First-principles data

In-Ga-Zn oxide (amorphous, 3:2:1 metal atomic ratio), In atom (neighbours O at 2.07, 2.16, 2.18, 2.29, 2.30 and 2.33 Å; nearest metal In at 3.29 Å), defect-free, melt-quenched sample 6 | r²SCAN ΔSCF (remark: not checked against measurements; a learned potential made the glass) | In 3d chemical shift in binding energy, referenced to the average of all In sites in the defect-free film: -0.08 eV
In-Ga-Zn oxide (amorphous, 2:3:1 metal atomic ratio), In atom (neighbours O at 2.07, 2.12, 2.20 and 2.23 Å; H at 1.78 Å; nearest metal Ga at 3.02 Å; 1.78 Å from the defect) at an O vacancy with one H 2.6 Å away (charge -1; as H on metal; the missing O was bonded to 3 In; the metals nearest to the vacant site are In at 1.5 Å, In at 2.0 Å, In at 2.3 Å, Ga at 3.1 Å and Zn at 3.2 Å) | HSE06 ΔSCF on r²SCAN geometries (remark: not checked against measurements; a learned potential made the glass; metals trap two of the electrons, and in HSE06 such forms are almost never as stable as charge +1; without the cell's charged background, about 0.2 eV higher per unit of positive charge) | In 3d chemical shift in binding energy, referenced to the average of all In sites in the defect-free film: -0.49 eV
indium gallium oxide (amorphous, 2 In per 1 Ga), In atom (neighbours O at 2.03, 2.04, 2.11, 2.16 and 2.19 Å; nearest metal In at 3.13 Å), defect-free, melt-quenched sample 4 | r²SCAN ΔSCF (remark: not checked against measurements; a learned potential made the glass) | In 3d chemical shift in binding energy, referenced to the average of all In sites in the defect-free film: -0.43 eV
amorphous In-Ga-Zn oxide (In:Ga:Zn = 10:1:1), In atom (neighbours O at 2.10, 2.16, 2.17 and 2.36 Å; H at 1.85 Å; nearest metal Zn at 2.96 Å; 1.85 Å from the defect) at an O vacancy with one H 3.6 Å away (charge -1; as H on metal; the missing O was bonded to 3 In and 1 Zn; the metals nearest to the vacant site are In at 1.7 Å, In at 2.0 Å, In at 2.3 Å, In at 3.5 Å and In at 3.9 Å) | HSE06 ΔSCF on r²SCAN geometries (remark: not checked against measurements; a learned potential made the glass; it may ionize in a larger cell; metals trap two of the electrons, and in HSE06 such forms are almost never as stable as charge +1; without the cell's charged background, about 0.2 eV higher per unit of positive charge) | In 3d chemical shift in binding energy, referenced to the average of all In sites in the defect-free film: 0.19 eV
amorphous InGaZnO4 of low density (5.53 g/cm³), metal with a share of the trapped electrons at an O vacancy holding one H (charge -1; with two electrons trapped on metals) | HSE06 ΔSCF on r²SCAN geometries (remark: not checked against measurements; a learned potential made the glass; without the cell's charged background, about 0.2 eV higher per unit of positive charge; some sites may ionize in a larger cell; some sites aren't minima in HSE06; some sites include a lasting rearrangement of the glass; most sites are probably less stable than at charge +1) | In 3d binding energy minus its mean value in the defect-free film (averaged over 32 In sites): -0.44 eV | min. ΔBE(In 3d) (32 In sites, vs. mean In BE of the defect-free film): -1.35 eV | In 3d core-level shift (CLS) from the mean In 3d BE of the defect-free film, maximum across the 32 sites that are In: 0.07 eV | mean In 3d core-level binding-energy shift over the 12 sites bonded to 3 O (relative to the In mean in the defect-free film): -0.40 eV | mean In 3d core-level binding-energy shift over the 13 sites bonded to 4 O (relative to the In mean in the defect-free film): -0.50 eV | chemical shift of the In 3d binding energy with respect to its average in the defect-free film, averaged over the 3 In atoms bound to 4 O and 1 H: -0.52 eV
a-SiO2/a-InGaZnO4 stack, In atom (bonded to 4 O at 1.99 to 2.42 Å and 1 N at 2.17 Å; bonded to the added N; 0.5 Å into the amorphous SiO2 from the interface) at an O vacancy with added N (charge -1; at the interface) in a stack | PBEsol ΔSCF on HSE06 geometries (remark: atoms' shifts narrowly missed their lab check; one small model of the interface; includes a wider rearrangement of the stack; includes this model's interface dipole) | indium 3d binding energy minus its average over the interior of the amorphous InGaZnO4 lacking the defect: 0.27 eV | initial-state In 3d CLS vs. the mean line of the defect-free a-InGaZnO4 interior: 0.07 eV | In 3d final-state shift, referenced to the mean peak position in the interior of the pristine amorphous InGaZnO4: 0.20 eV
amorphous In-Ga oxide (In:Ga = 3:1), In atom (neighbours O at 2.03, 2.04, 2.05 and 2.10 Å; nearest metal Ga at 3.14 Å; 2.17 Å from the defect) at an O vacancy (charge +2; the missing O was bonded to 3 In; nearest metals In at 2.2 Å, In at 2.3 Å, In at 2.4 Å, Ga at 3.6 Å and Ga at 3.8 Å) | LAK ΔSCF on r²SCAN geometries (remark: not checked against measurements; a learned potential made the glass; includes a lasting rearrangement of the glass; without the cell's charged background, about 0.2 eV higher per unit of positive charge) | In 3d chemical shift in binding energy, referenced to the average of all In sites in the defect-free film: 0.55 eV
a-HfO2/a-In2O3 stack, In atom (bonded to 5 O at 2.08 to 2.21 Å and 1 N at 2.27 Å; bonded to the added N; 3.4 Å into the amorphous In2O3 from the interface) at an O vacancy with added N (charge +5; 1.6 Å into the amorphous In2O3 from the interface) in a stack | r²SCAN ΔSCF on HSE06 geometries (remark: atoms' shifts narrowly missed their lab check; one small model of the interface; includes a wider rearrangement of the stack; atoms move off their sites) | In 3d core-level shift (CLS) referenced to the same atom in the defect-free cell: 0.84 eV
In-Ga-Zn oxide (amorphous, 3:1:1 metal atomic ratio), metal with a share of the trapped electrons at an O vacancy (charge 0) | r²SCAN ΔSCF (remark: not checked against measurements; a learned potential made the glass; some sites may ionize in a larger cell; some sites aren't minima in HSE06; some sites include a lasting rearrangement of the glass) | mean In 3d core-level binding-energy shift over the 8 sites bonded to 5 O (relative to the In mean in the defect-free film): -0.34 eV
amorphous In-Ga-Zn oxide (In:Ga:Zn = 4:1:1), In atom (neighbours O at 2.07, 2.09, 2.11, 2.14 and 2.15 Å; nearest metal In at 2.96 Å; 2.2 Å from the defect) at an O vacancy (charge +2; the missing O was bonded to 4 In; nearest metals In at 2.2 Å, In at 2.5 Å, In at 2.5 Å, In at 2.6 Å and In at 3.1 Å) | HSE06 ΔSCF on r²SCAN geometries (remark: not checked against measurements; a learned potential made the glass; without the cell's charged background, about 0.2 eV higher per unit of positive charge) | In 3d chemical shift in binding energy, referenced to the average of all In sites in the defect-free film: 0.56 eV
amorphous In-Zn oxide (In:Zn = 1:1), In atom (with a share of the trapped electrons; neighbours O at 2.11, 2.11 and 2.18 Å; nearest metal Zn at 2.90 Å; 1.37 Å from the defect) at an O vacancy (charge 0; the missing O was bonded to 2 In and 2 Zn; nearest metals In at 1.4 Å, Zn at 1.7 Å, In at 2.6 Å, Zn at 2.7 Å and Zn at 3.0 Å) | HSE06 ΔSCF on r²SCAN geometries (remark: not checked against measurements; a learned potential made the glass; it may ionize in a larger cell) | In 3d chemical shift in binding energy, referenced to the average of all In sites in the defect-free film: -0.58 eV
amorphous In-Ga-Zn oxide (In:Ga:Zn = 3:1:2), In atom (with a share of the trapped electrons; neighbours O at 2.10, 2.14, 2.21 and 2.22 Å; nearest metal Zn at 3.10 Å; 1.92 Å from the defect) at an O vacancy (charge 0; the missing O was bonded to 3 In; nearest metals In at 1.9 Å, In at 1.9 Å, In at 2.3 Å, Zn at 3.5 Å and Zn at 3.5 Å) | LAK ΔSCF on r²SCAN geometries (remark: not checked against measurements; a learned potential made the glass) | In 3d chemical shift in binding energy, referenced to the average of all In sites in the defect-free film: -0.35 eV
α-GaN, In–Ga defect pair (In_Ga–Ga_i), charge +1, atom: In with 4 N at 2.10 to 2.16 Å, part of the defect | PBEsol ΔSCF on r²SCAN geometries (remark: such values missed their lab check, which had only other elements) | In 3d binding energy minus that of indium substituting for gallium in charge state 0: 0.51 eV
amorphous In-Zn oxide (In:Zn = 2:1), In atom (neighbours O at 2.01, 2.01, 2.05 and 2.08 Å; nearest metal In at 3.06 Å; 2.52 Å from the defect) at an O vacancy (charge +2; the missing O was bonded to 4 In; nearest metals In at 2.4 Å, In at 2.5 Å, In at 2.5 Å, In at 2.7 Å and Zn at 3.5 Å) | r²SCAN ΔSCF (remark: not checked against measurements; a learned potential made the glass; without the cell's charged background, about 0.2 eV higher per unit of positive charge) | In 3d chemical shift in binding energy, referenced to the average of all In sites in the defect-free film: 0.00 eV
amorphous In-Zn oxide (In:Zn = 1:2), In atom (with a share of the trapped electrons; neighbours O at 2.13, 2.18, 2.26 and 2.29 Å; nearest metal In at 3.02 Å; 2.2 Å from the defect) at an O vacancy holding one H (charge -1; as H on metal; the missing O was bonded to 3 In and 1 Zn; nearest metals In at 2.2 Å, In at 2.2 Å, Zn at 2.3 Å, In at 2.3 Å and In at 3.1 Å) | r²SCAN ΔSCF (remark: not checked against measurements; a learned potential made the glass; it may ionize in a larger cell; metals trap two of the electrons, and in HSE06 such forms are almost never as stable as charge +1; without the cell's charged background, about 0.2 eV higher per unit of positive charge) | In 3d chemical shift in binding energy, referenced to the average of all In sites in the defect-free film: -0.69 eV
In-Ga-Zn oxide (amorphous, 2:1:2 metal atomic ratio), In atom (neighbours O at 2.00, 2.06, 2.14, 2.19 and 2.33 Å; nearest metal Zn at 2.84 Å; 2.23 Å from the defect) at an O vacancy (charge +2; the missing O was bonded to 2 In and 1 Ga; nearest metals Ga at 2.0 Å, In at 2.2 Å, In at 2.5 Å, Ga at 3.3 Å and Zn at 3.6 Å) | HSE06 ΔSCF on r²SCAN geometries (remark: not checked against measurements; a learned potential made the glass; includes a lasting rearrangement of the glass; without the cell's charged background, about 0.2 eV higher per unit of positive charge) | In 3d chemical shift in binding energy, referenced to the average of all In sites in the defect-free film: 0.43 eV
indium gallium oxide (amorphous, 1 In per 1 Ga), In atom (neighbours O at 2.07, 2.07, 2.10 and 2.19 Å; H at 1.90 Å; nearest metal Ga at 3.29 Å; 1.9 Å from the defect) at an O vacancy holding two H (charge 0; as two H on metals; the missing O was bonded to 3 In and 1 Ga; nearest metals In at 1.9 Å, In at 2.1 Å, Ga at 2.4 Å, In at 2.5 Å and In at 3.9 Å) | r²SCAN ΔSCF (remark: not checked against measurements; a learned potential made the glass) | In 3d chemical shift in binding energy, referenced to the average of all In sites in the defect-free film: 0.08 eV
a-HfO2/a-InGa3Zn2O8 stack, In atom (bonded to 3 O at 2.08 to 2.16 Å and 1 N at 2.16 Å; bonded to the added N; 6.0 Å into the amorphous InGa3Zn2O8 from the other interface) at an O vacancy with added N (charge -1; 6.2 Å into the amorphous InGa3Zn2O8 from the interface) in a stack | PBEsol ΔSCF on HSE06 geometries (remark: atoms' shifts narrowly missed their lab check; one small model of the interface; includes a wider rearrangement of the stack) | In 3d core-level shift (CLS) referenced to the same atom in the defect-free cell: -0.25 eV | ΔE_B^initial(In 3d) vs. the same atom without the defect: -0.14 eV | core-hole screening contribution to the In 3d shift with respect to the same atom in the absence of the defect: -0.11 eV
amorphous In-Ga-Zn oxide (In:Ga:Zn = 5:1:6), In atom (neighbours O at 2.08, 2.13, 2.15, 2.25, 2.25 and 2.35 Å; nearest metal Zn at 2.99 Å), defect-free, quenched sample 7 | r²SCAN ΔSCF (remark: not checked against measurements; a learned potential made the glass) | In 3d chemical shift in binding energy, referenced to the average of all In sites in the defect-free film: -0.04 eV